Simulation summary

compound & symmetry & case & functional & remark & result \\
\hline
VW2CN2 & P-6m2 & (11-20) surface, 8.5 Å film & optB88-vdW & - & workfunction 4.52 eV \\
tetragonal Pt8CuAg & P4/m, No. 83 & - & EAM (force field) & - & average volume per atom 14.6 Å3/atom \\
monoclinic TiV2WSi8 & P2, No. 3 & - & DFT-r2SCAN & - & unit-cell edge length a 4.583 Å; b 8.106 Å; unit cell dimension c 4.810 Å \\
trigonal Pt4SSe2Te5 & P3m1, No. 156 & neutral missing platinum atom (site 2 of 4), 36-atom cell & DFT-r2SCAN & doubtful: the average over energy may be far from the value at the Fermi level itself, and can even change the other way & DOS within ~0.4 eV of EF 0.318 states/eV per atom \\